First-principles data

Ga<sub>2</sub>O<sub>3</sub> with an amorphous structure, H atom (neighbours Ga at 1.69 Å (which has 4 O), Ga at 1.69 Å (3 O); nearest O at 2.52 and 2.60 Å) at an O vacancy holding one H (charge 0; as H on metal; the missing O was bonded to 3 Ga; nearest metals Ga at 1.7 Å, Ga at 2.0 Å, Ga at 2.2 Å, Ga at 3.0 Å and Ga at 3.4 Å)
functional: LAK on r²SCAN geometries
remark: not checked against measurements; a learned potential made the glass; this form is never the stable one in HSE06
isotropic ¹H hyperfine coupling: 104 MHz
principal ¹H hyperfine value (smallest in size): 92.0 MHz
principal ¹H hyperfine value (middle in size): 93.0 MHz
principal ¹H hyperfine value (largest in size): 126 MHz